First-principles data

According to r2SCAN+rVV10 shifted to the HSE06 gap, C24H48N2O2 (P-1, no. 2) has a refractive index n (λ → ∞) of 1.60, an electronic dielectric constant of 2.55, a n(589 nm) of 1.61, a Δn (long-wavelength limit) of 0.016, a birefringence at 589 nm of 0.017 and an Abbe number V_d of 73.

At the DFT-r2SCAN level, intermetallic CaIrZnSn (Cmc21, no. 36) shows a size of the Zn NMR quadrupolar coupling C_Q of 14.1 MHz, a highest NQR transition frequency for Zn of 4.22 MHz, a V_zz(Sn) of 10.8 ×10²¹ V/m² and an EFG asymmetry parameter η at the Sn site of 0.05.

At the DFT-r2SCAN level, intermetallic TiIrPdGa (I-4m2, no. 119) shows an average interband contribution to Im(ε) in the 800–2500 nm range of 33.

At the DFT-r2SCAN level, intermetallic EuNi2 (Fd-3m, no. 227) shows a reflectivity (450 nm) of 54 %, a reflectivity (550 nm) of 54 %, a reflectivity (633 nm) of 57 % and a reflectivity (650 nm) of 57 %.

At the DFT-r2SCAN level, the zirconium boride Zr3B4 (Immm, no. 71) shows a D(E_F) of 0.41 per eV per atom.

At the DFT-r2SCAN level, the lanthanum aluminum silicide La3Al4Si2 (C2/m, no. 12) shows a D(E_F) of 0.33 per eV per atom.

According to r2SCAN+rVV10, the barium zirconium antimonide BaZrSb2 (R-3m, no. 166) has a B_0 of 55 GPa.

According to r2SCAN+rVV10, potassium tetrathiovanadate(V) (Pnma, no. 62) has a mean atoms-in-molecules (AIM) charge on K of 0.83 e, a mean atoms-in-molecules (AIM) charge on V of 1.61 e and a mean atoms-in-molecules (AIM) charge on S of -1.02 e.

At the DFT-r2SCAN level, intermetallic Ag2Zn8Al3 (P2/m, no. 10) shows a CIELAB lightness L* of 90, a CIELAB a* of 0.00, a colour coordinate b* of -3 and a C* value in CIELAB color space of 3.

According to r2SCAN+rVV10, the potassium magnesium tin sulfide K2MgSn2S6 (C2/m, no. 12) has a valence-band separation E_v1 − E_v2 of 0.04 eV.

According to DFT-r2SCAN, the lanthanum platinum antimonide LaPt5Sb (R-3, no. 148) has a ρ × λ (worst axis) of 42.7 ×10⁻¹⁶ Ω m².

According to r2SCAN+U+rVV10, the cesium mercury titanium iodide CsHg2TiI8 (P-1, no. 2) has a V_zz(Cs) of -6.71 ×10²¹ V/m², an EFG asymmetry parameter η at the Cs site of 0.40, a size of the Cs NMR quadrupolar coupling C_Q of 0.556 MHz, a highest NQR transition frequency for Cs of 0.117 MHz, a V_zz(Ti) of 3.77 ×10²¹ V/m² and an EFG asymmetry parameter η at the Ti site of 0.10.

At the r2SCAN+U+rVV10 level, Sr2CoO2Br2 (I4/mmm, no. 139) shows a B/G of 1.48, a v_l of 4.33 km/s, a shear-wave speed c_s of 2.58 km/s, a Debye velocity of 2.86 km/s, a Debye temp. of 317 K and a minimum phonon thermal conductivity of 0.73 W m⁻¹ K⁻¹.

At the DFT-r2SCAN level, the strontium iridium arsenide SrIrAs (P213, no. 198) shows a mean atoms-in-molecules (AIM) charge on Sr of 1.41 e, a mean atoms-in-molecules (AIM) charge on Ir of -1.04 e and a mean atoms-in-molecules (AIM) charge on As of -0.38 e.

According to DFT-r2SCAN, intermetallic CaCuAu (C2/m, no. 12) has a first-neighbor distance r(Cu–Cu) of 2.43 Å, a d_NN(Cu–Au) of 2.59 Å and a d_NN(Ca–Cu) of 3.02 Å.

According to DFT-r2SCAN, intermetallic Pt6Cu5In (P2/m, no. 10) has an absorption cross section per particle volume (C_abs/V) for a small sphere immersed in water, 400 to 700 nm of 17 μm²/μm³ and an absorption cross section per particle volume (C_abs/V) for a small sphere immersed in water, 700 to 1350 nm of 4.7 μm²/μm³.